First-principles data

single Ti atom on free-standing ML h-BN with an N-rich 5-7 tilt grain boundary (N-N bonds, misorientation 21.8°)
functional: rev-vdW-DF2 on r²SCAN+rVV10 geometries
remark: the same calculation in r2SCAN+rVV10 missed its lab check
binding energy (at its deepest site, against the free atom, positive if bound): 3.64 eV
energy relative to an adatom on the pristine sheet (at its deepest site): -2.73 eV

Cu in Fm-3m, pair of substitutional ruthenium (replacing copper) and interstitial boron atoms, 108-site cell, d_pair = 1.91 Å, 4 host neighbors in common, CN(B–Cu) = 5
functional: PBEsol on rescaled r²SCAN geometries
remark: not checked against measurements; the lone B has another site of nearly the same energy
binding energy (positive if they attract): 0.821 eV

single W atom on unsupported graphene with a 5-7-7-5 Stone-Wales defect
functional: r²SCAN+rVV10
remark: this method missed its lab check
binding energy (at its deepest site, against the free atom, positive if bound): 3.20 eV
energy relative to the free atom (at the transition state for passing through): -0.17 eV
energy relative to bulk W (at its deepest site): 5.16 eV
energy relative to bulk W (at the transition state for passing through): 8.19 eV
energy relative to an adatom on the pristine sheet (at its deepest site): -2.61 eV
energy relative to an adatom on the pristine sheet (at the transition state for passing through): 0.42 eV

single Li atom on free-standing ML 1T-HfSe2 with a top-bottom Se vacancy pair at the shortest possible separation
functional: rev-vdW-DF2 on r²SCAN+rVV10 geometries
remark: the same calculation in r2SCAN+rVV10 missed its lab check; the empty opening is metastable
binding energy (at its deepest site, against the free atom, positive if bound): 2.32 eV
energy relative to the free atom (at the transition state for passing through): -1.36 eV
energy relative to an adatom on the pristine sheet (at its deepest site): 0.35 eV
energy relative to an adatom on the pristine sheet (at the transition state for passing through): 1.31 eV

isolated Cu atom on a suspended pristine 1T-ZrS2 monolayer
functional: RPBE on r²SCAN+rVV10 geometries
remark: the same calculation in r2SCAN+rVV10 missed its lab check
binding energy (at its deepest site, against the free atom, positive if bound): 2.33 eV

one Mn atom on suspended single-layer 1H-WSe2 with two vertically aligned Se vacancies, one per face
functional: RPBE on r²SCAN+rVV10 geometries
remark: the same calculation in r2SCAN+rVV10 missed its lab check
binding energy (at its deepest site, against the free atom, positive if bound): 2.22 eV
energy relative to the free atom (at the transition state for passing through): 0.26 eV
energy relative to an adatom on the pristine sheet (at its deepest site): -2.31 eV
energy relative to an adatom on the pristine sheet (at the transition state for passing through): 0.17 eV

one Na atom on unsupported 1T-PtSe2 monolayer with one missing Pt atom
functional: RPBE on r²SCAN+rVV10 geometries
remark: the same calculation in r2SCAN+rVV10 missed its lab check; a much deeper state that heals the lattice may be missing
binding energy (at its deepest site, against the free atom, positive if bound): 1.94 eV
energy relative to an adatom on the pristine sheet (at its deepest site): -0.71 eV

single Bi atom on defective monolayer h-BN (divacancy, free-standing)
functional: RPBE on r²SCAN+rVV10 geometries
remark: the same calculation in r2SCAN+rVV10 missed its lab check
binding energy (at its deepest site, against the free atom, positive if bound): 4.17 eV
energy relative to the free atom (at the transition state for passing through): -1.46 eV
energy relative to an adatom on the pristine sheet (at its deepest site): -4.29 eV
energy relative to an adatom on the pristine sheet (at the transition state for passing through): -1.58 eV